r2SCAN gives Y₅Ge₆ [Cmmm, no. 65] a lattice constant a of 3.972 Å, a lattice constant b of 29.02 Å and a lattice constant c of 4.263 Å.
r2SCAN gives Pb substituting for Ga (next to 8 Ga and 4 Nb) in TiNbGa6 [P4/mmm] (1 in 24) a lattice constant a of 3.809 Å, a lattice constant c of 8.789 Å, a mean distance from the doped site to its 12 nearest neighbours of 2.926 Å and a change in volume per atom of 2.502 %.